Simulation summary

With r2SCAN on r2SCAN+rVV10 geometries, we obtain for a C atom (in CHO2, which has no bond to the surface; bonded to H and 2 O) of reacted HCOOH (split into CHO2 (with no bond to the surface) and H (on N)) on GaN(0001), with NH2 on three in four of the top Ga atoms and NH3 on the rest (coverage 0.95 per nm²) (remark: the slab has an unscreened polarization field; other products may be lower; less sure, as electrons probably drifted into a level that the hole pulls down) a Bader charge of C with the core hole (hole charge included) of 0.49 e and a ΔN_Bader of the adsorbate (core-hole state minus ground state, overestimates charge transfer) of 0.16.
Calculations on aqueous OH⁻ etching of the Si–Si bond in SiH2(NH2)-SiH3, a cluster model of Si-rich nitride (microsolvated by 3 extra waters, 1 mol/L etchant, associative route) with DLPNO-CCSD(T)/CBS//B3LYP-D4 plus ωB97M-V/SMD solvation (remark: this method missed its lab check; the change with temperature is unreliable) yield a log10 of the Eyring rate constant per bond (s⁻¹) at 80 °C and 1 M etchant of 5.1.
With HISS, we obtain for interstitial H near the interface of amorphous SiO2 on monolayer MoS2 (7.7 Å into the amorphous SiO2 from interface 2, bonded to 1 O at charge +1, bonded to 1 Si at charge -1, Fermi level at the VBM of monolayer MoS2, against H2 molecules) (remark: one site in one model; not checked against measurements) a ΔHf (q = +1) of -0.53 eV, a ΔHf (q = 0) of 2.30 eV and a ΔHf (q = -1) of 3.87 eV.
Calculations on aluminum on a silver site at a coherent twin boundary (CTB) on (111) in silver in Fm-3m with r2SCAN (VASP) (remark: not checked against measurements) yield a segregation energy at the site closest to the fault plane (negative = bound) of -0.020 eV.
Calculations on a tin-for-bismuth substitution in rhombohedral bismuth selenide in R-3m with r2SCAN+rVV10 with HSE06 band edges (remark: spin-orbit coupling matters here, and is left out; this method missed its lab check) yield a (-1/+1) level relative to the valence band maximum of 0.47 eV and a (-1/+1) level's depth below the conduction band minimum of 0.34 eV.
With r2SCAN molecular dynamics, we obtain for one impact of a neutral 25 eV Ar atom on β-Si3N4(0001) (6.0 NH2, 6.0 NH per nm²) after NH2 → F exchange at 4.0 per nm² (along the surface normal, aiming point 0.1 Å from the uppermost Si atom, trajectory missing H 0.8 Å above the top by 0.54 Å and N at the top by 0.95 Å, 0 K slab, depth d > 0 below the host's highest atom, d < 0 above it) (remark: one trajectory, not a mean) a depth of the impinging particle after 1.2 fs of simulation time of -3.75 angstrom, a depth of the impinging particle after 7.1 fs of simulation time of -3.10 angstrom, a depth of the impinging particle after 13 fs of simulation time of -2.45 angstrom, a depth of the impinging particle after 19.1 fs of simulation time of -1.82 angstrom, a depth of the impinging particle after 26.2 fs of simulation time of -1.18 angstrom and a depth of the impinging particle after 34.8 fs of simulation time of -0.58 angstrom.
Calculations on an O atom (bonded to 1 Ga and 3 Zn; 3.72 Å from the defect) at an O vacancy holding two H (charge 0; as two H on metals; the missing O was bonded to 1 Ga and 3 Zn; nearest metals Ga at 1.7 Å, Zn at 2.2 Å, Zn at 2.4 Å, Zn at 2.5 Å and Zn at 3.3 Å) in a-GaZnO (Ga:Zn = 1:2) with LAK on r2SCAN geometries (remark: such values missed their lab check; a learned potential made the glass; includes a lasting rearrangement of the glass) yield a NQCC C_Q for ¹⁷O of -2.38 MHz.
Calculations on bismuth at the sigma-3 (110) CSL twist boundary of body-centred cubic Mo (Γ = 1/0.84 atoms/nm²) with r²SCAN (remark: not checked against measurements) yield an E(solute at its as-cleaved free-surface site) − E(solute on a substitutional site in bulk Mo) of -3.92 eV.
Calculations on the reaction AlCl3* → AlCl2* + Cl* on Al/Sc-terminated Al3Sc(111) precovered with 3.0 (Cp) per nm² (surface cell area 2.03 nm²) with optB88-vdW//rev-vdW-DF2 (remark: the same calculation in rev-vdW-DF2 missed its lab check on clean surfaces' barriers; the surface itself rearranges; the saddle has no imaginary mode on a rigid slab; may include a further rebuilding of the surface) yield an intrinsic activation energy of the surface step, from the adsorbed reactant of 0.38 eV.
With rev-vdW-DF2 on r2SCAN+rVV10 geometries, we obtain for the reaction Si-O + HBr → Si-Br + H-O of one molecule with one Si-O bond in OSG (SiCOH) with one methyl group per three Si atoms (modeled as Si30C10O55H30) (one bond chosen as representative, 1.63 Å long, coordination 3 O + 1 C at the attacked Si and 2 Si at the leaving O, angle at that O 144°) (remark: barely checked against measurements; the glass is a bond-switching model; probably about 0.2 eV too low, to judge by coupled cluster on molecules; the attacked bond doesn't fully break; a higher saddle may lie on the way) a TS energy (relative to the isolated molecule and bare glass) of 1.52 eV and a barrier height from the molecule's lowest-energy configuration adjacent to the bond of 1.47 eV.
With r2SCAN+rVV10, we obtain for a neutral Al atom on Ga's site in GaP(110) surface without adsorbates (1.25 nm² surface cell) an average aluminum–host bond length in the first atomic layer of the surface of 2.32 angstrom, a mean Al–host bond length d_avg at a site in the second atomic layer of 2.37 angstrom, a mean Al–host bond length with Al two atomic layers below the topmost layer of 2.36 angstrom, a mean Al-host bond length in the third subsurface layer of 2.36 angstrom and an average Al–host bond length for Al in the sixth atomic layer of 2.36 angstrom.
Calculations on an isolated pair of neutral Lu and Pb atoms (lowest electronic state found, head-on collision, by centre-of-mass energy) with scalar-relativistic Hartree-Fock (remark: not checked against measurements) yield a r_min at 300 eV of 1.024 angstrom, a r_min at 1000 eV of 0.777 angstrom and a r_min at 3000 eV of 0.587 angstrom.
With HSE06 on r2SCAN geometries, we obtain for an O atom (bonded to 2 In and 1 Ga; 3.20 Å from the defect) at interstitial H (charge -1; as H on metal; nearest metals Ga at 1.7 Å, In at 1.9 Å, In at 2.4 Å, Ga at 2.9 Å and Ga at 3.4 Å) in a-InGaO (In:Ga = 1:2) (remark: such values missed their lab check; a learned potential made the glass; usually not the lowest form at this charge) a NQCC C_Q for ¹⁷O of 4.08 MHz.
Calculations on an ordered monolayer of the carboxylic acid C19H38O2 (R-COOH → RCOO* + ½ H2, R = octadecyl) on bare Ru(0001) (5.29 molecules per nm², 1 per cell) with rev-vdW-DF2 (remark: this kind of calculation missed its lab check) yield an adlayer thickness from the outermost atom of the uncoated surface to that of the adsorbates, disregarding hydrogen of 25.1 angstrom.
With r2SCAN-D4/SMD//B3LYP-D4, we obtain for the aqueous cleavage of the Si-O bond of Si(OH)3-OSi(CH3)3 (a cluster model of a silylated oxide or low-k film) by water (helped by H3PO4) (3 added explicit waters, c(etchant) = 1 mol/L, associative path instead of the lowest path located) (remark: this method missed its lab check; a structure keeps a stray imaginary mode; the vibrations don't confirm a saddle) a Gibbs free energy of activation ΔG‡ at 25 °C for the greatest climb from the reactants or any previously reached minimum of 77.6 kJ/mol.
With harmonic transition-state theory on rev-vdW-DF2, we obtain for *CNH2 → *CNH + *H on Ni2Al3(10-11) (Al-terminated) (remark: this method missed its lab check on barriers) a log10 kf(200 °C) in s⁻¹ of -2.3, a log10 kf(300 °C) in s⁻¹ of 0.5, a log10 kf(400 °C) in s⁻¹ of 2.4 and a log10 of the reverse reaction rate per site in s⁻¹ at unit coverages and 300 °C of -1.1.
Calculations on the second transition state in the aqueous cleavage of the Si-O bond of Si(OH)3-OSiH3 (a cluster model of SiO2) by H3PO4 (2 further explicit waters, etchant at 1 mol/L, associative path; at this point: H transfer) with ωB97M-V/SMD//B3LYP-D4 yield a WBI(Si–O_leaving) of 0.45, a q_IAO(central Si) of 1.87 e and an IAO partial charge of the leaving oxygen atom of -0.90 e.
Calculations on BBrI2 + HI → BI3 + HBr (gas-phase protonolysis) with ωB97X-D3(BJ) yield an entropy change from separated reactants to the transition state on the singlet potential energy surface at 298 K and 1 bar of -147.2 J/(mol K) and a ΔZPE‡ (singlet, relative to separated reactants) of -3.9 kJ/mol.
Calculations on random vacancies on the V sublattice of trivanadium silicide in Pm-3n (6.2 per 100 lattice sites, i.e. 8% of the V sublattice, ferromagnetic initialization, static lattice, directionally averaged) with r2SCAN + Kubo-Greenwood on PBEsol geometries (remark: some moments ended antiparallel, which may not be the lowest order; this functional tends to overestimate metals' moments) yield a ρ0↑ (↑ = spin parallel to the starting moments) of 230 micro-ohm cm and a residual electrical resistivity of the down-spin subband alone (initial moments taken as spin up) of 230 micro-ohm cm.
Calculations on an ordered monolayer of the amine C12H27N (R-NH2 → RNH2*, R = dodecyl) on bare Nb(110) (4.34 molecules per nm², 1 per cell) with rev-vdW-DF2 (remark: this kind of calculation missed its lab check; such tilts were far too large) yield an angle between the chain axis and the surface normal of 36 degrees.
With optB86b-vdW, we obtain for a stack of 6 MoS2 monolayers in AbA/BcB/AbA/BcB/CaC/AbA order from the bottom (sites labeled bottom to top, uppercase for anions and lowercase for cations) (remark: not checked against measurements) a vertical distance between the adjacent surface atomic planes of layers 1 and 2, counted from the bottom of 3.037 angstrom, a vertical distance between the adjacent surface atomic planes of layers 2 and 3, counted from the bottom of 3.036 angstrom, a vertical distance between the adjacent surface atomic planes of layers 3 and 4, counted from the bottom of 3.036 angstrom, a vertical distance between the adjacent surface atomic planes of layers 4 and 5, counted from the bottom of 3.035 angstrom and a vertical distance between the adjacent surface atomic planes of layers 5 and 6, counted from the bottom of 3.038 angstrom.
With ωB97M-V/SMD//B3LYP-D4 with no outer waters, we obtain for Ta(C4H3O5)(OH)3⁻ (aq) (distorted octahedral, singlet, ligand bound by 1 alcohol O and 2 carboxyl O; ligand, in any protonation state: L-malate) a Ta–O Wiberg bond order to the ligand's alcohol group of 0.79, a min. Wiberg BO for Ta–O(carboxyl) of 0.44, a highest Wiberg bond index for coordination of the ligand's carboxyl oxygen to tantalum of 0.45, a minimum tantalum–hydroxide Wiberg bond index of 0.90 and a highest WBI among the Ta–OH bonds of 0.93.
With r2SCAN on r2SCAN+rVV10 geometries, we obtain for a surface Hf atom (bonded to 6 O, and to N of the adsorbate; 1.6 Å below the adsorbate-free surface's top heavy atom) beside the adsorbed product of the step O-Ta(NMe2)4* + H2O → O-Ta(NMe2)3(OH)* + HNMe2 (earlier: Ta(NMe2)5 binds at O-H and loses NMe2 as HNMe2) on OH-terminated m-HfO2(-111) (terminal OH: 2.3 nm⁻², bridging OH: 2.3 nm⁻²) (areal coverage of 0.76 per square nanometer) (remark: the product may have lower forms) an atoms-in-molecules (AIM) charge on Hf in the ground state of 2.61 e and a Bader charge of Hf with the core hole (hole charge included) of 2.74 e.
With HSE06, we obtain for interstitial ruthenium in 4H-silicon carbide in P63mc (4H polytype, charge -1, spin 1/2, about C1 symmetry, nucleus: Si with 4 C at 1.86 to 2.00 Å and 1 Ru at 2.29 Å, 2.29 Å from the atom with the most spin) (remark: the isotropic part lacks core polarization) an eigenvalue of A(²⁹Si) closest to zero of 12.6 MHz, an intermediate-magnitude principal value of the ²⁹Si hyperfine tensor of 13.8 MHz and a silicon-29 hyperfine interaction along the principal axis of strongest coupling of 14.8 MHz.